formula  symmetry  system  method  result
tungsten trioxide (WO3)  Pm-3m, #221  (001) biaxial strain, ε = -0.5%  AM05  energy relative to the unstrained cell 1.721 meV/atom; mean in-plane stress, positive in tension -3.577 GPa
Rb3HI2  P4/mmm, #123  -  PET-OMat-S+D3(BJ) (machine-learned potential)  lowest optical phonon at the zone centre (negative if imaginary) -44.17 cm⁻¹
tin (Sn)  Pm-3m, #221  -  PBE+D3(BJ)  density of states within about 0.4 eV of the Fermi level 0.555 states/eV per atom
intermetallic Ru2Co4NiPt  P2/m, #10  -  LDA  density of states within about 0.2 eV of the Fermi level 1.604 states/eV per atom; spin polarisation near the Fermi level -12.11 %; largest spin moment on one atom 1.513 μB